Simulation summary

Within HSE06 ΔSCF on r2SCAN+rVV10 geometries, a Ga atom (in Cl2Ga; bonded to 2 Cl, and to 2 O of the surface) of reacted GaCl3 (split into Cl2Ga (on O) and Cl (on Zn)) on amorphous InGaZnO4 with 6.9 OH per nm² (coverage 0.86 per nm²) (remark: its lab check passed, but had no case like this; one small patch, and a learned potential made the glass; the surface is metastable, as it has a lower form; its calibration, in a metal, may not carry over; other products may be lower) is found to have a core-level Ga 2p3/2 binding energy (from the vacuum level of the adsorbate-free surface, calibrated to one measured line) of 1123.56 eV.
the electron-impact fragmentation of CHCl2Br gas into the cation CCl2Br⁺ and the atomic anion H⁻ was studied in CCSD(T)//ωB97X-D3(BJ) (remark: not checked against measurements), where its thermochemical threshold energy at 0 K equals 11.23 eV.
copper at the Σ11 [1-10](332) symmetrical tilt grain boundary in body-centered cubic molybdenum (substituted for Mo, areal solute concentration 1.07 atoms/nm²) was studied in r2SCAN + Landauer transport (remark: this method missed its lab check on pure metals' clean boundaries; may not be converged), where its specific resistance added to the clean boundary's equals -0.084 fΩ m², its specific resistance equals 0.830 fΩ m², its mean electron reflection probability equals 50.0 % and its Landauer conductance per area equals 0.6021 ×10¹⁵ S/m².
Within scalar-relativistic r2SCAN, the He–Cd pair (neutral atoms, isolated) (lowest unrestricted SCF solution located) is found to have a net number of unpaired spins (1.3 Å apart) of 0.00, a net number of unpaired spins (1.4 Å apart) of 0.00, a net number of unpaired spins (1.5 Å apart) of 0.00, a net number of unpaired spins (1.6 Å apart) of 0.00, a net number of unpaired spins (1.8 Å apart) of 0.00 and a net number of unpaired spins (2 Å apart) of 0.00.